DFT results

Ca5Ga4Pb in P4/mmm, #123 by DFT-LDA => DOS near E_F (about ±0.2 eV) 0.405 states/eV per atom
MgNiGa5 in P4/mmm, #123 by PBEsol+SOC => DOS near E_F (about ±0.2 eV) 0.383 states/eV per atom